First-principles data

Formula  Symmetry  Theory  Result
CuInO3  R3m  DFT-r2SCAN  interband part of Im ε(ω) at a photon energy of 3 eV 6.7; interband part of Im ε(ω) at a photon energy of 5 eV 2.8
ScRh2Ga  P4/mmm  DFT-r2SCAN  interband part of Im ε(ω) at a photon energy of 0.5 eV 20; interband part of Im ε(ω) at a photon energy of 0.75 eV 41; interband part of Im ε(ω) at a photon energy of 1 eV 44; interband part of Im ε(ω) at a photon energy of 1.25 eV 39; interband part of Im ε(ω) at a photon energy of 1.5 eV 25; interband part of Im ε(ω) at a photon energy of 2 eV 20
Ta3Nb8  C2/m  DFT-r2SCAN  interband part of Im ε(ω) at a photon energy of 0.5 eV 39; interband part of Im ε(ω) at a photon energy of 0.75 eV 12; interband part of Im ε(ω) at a photon energy of 1 eV 9.4; interband part of Im ε(ω) at a photon energy of 1.25 eV 11; interband part of Im ε(ω) at a photon energy of 1.5 eV 12; interband part of Im ε(ω) at a photon energy of 2 eV 14
chromium monoarsenide  P63/mmc  DFT-r2SCAN  interband part of Im ε(ω) at a photon energy of 0.5 eV 22; interband part of Im ε(ω) at a photon energy of 0.75 eV 33; interband part of Im ε(ω) at a photon energy of 1 eV 19; interband part of Im ε(ω) at a photon energy of 1.25 eV 14; interband part of Im ε(ω) at a photon energy of 1.5 eV 11; interband part of Im ε(ω) at a photon energy of 2 eV 12
Ca3LaSe4  Cmmm  r2SCAN+rVV10  interband part of Im ε(ω) at a photon energy of 3 eV 0.31; interband part of Im ε(ω) at a photon energy of 5 eV 7.4
HPuSe  P-6m2  DFT-r2SCAN  interband part of Im ε(ω) at a photon energy of 0.5 eV 13; interband part of Im ε(ω) at a photon energy of 0.75 eV 11; interband part of Im ε(ω) at a photon energy of 1 eV 7.0; interband part of Im ε(ω) at a photon energy of 1.25 eV 3.5; interband part of Im ε(ω) at a photon energy of 1.5 eV 1.7; interband part of Im ε(ω) at a photon energy of 2 eV 1.5
Pd4Cu3Sn  P4/mmm  DFT-r2SCAN  interband part of Im ε(ω) at a photon energy of 0.5 eV 49; interband part of Im ε(ω) at a photon energy of 0.75 eV 43; interband part of Im ε(ω) at a photon energy of 1 eV 33; interband part of Im ε(ω) at a photon energy of 1.25 eV 28; interband part of Im ε(ω) at a photon energy of 1.5 eV 23; interband part of Im ε(ω) at a photon energy of 2 eV 15
Na  Im-3m  DFT-r2SCAN  interband part of Im ε(ω) at a photon energy of 0.5 eV 0.00; interband part of Im ε(ω) at a photon energy of 0.75 eV 0.00; interband part of Im ε(ω) at a photon energy of 1 eV 0.00; interband part of Im ε(ω) at a photon energy of 1.25 eV 0.00; interband part of Im ε(ω) at a photon energy of 1.5 eV 0.00; interband part of Im ε(ω) at a photon energy of 2 eV 0.00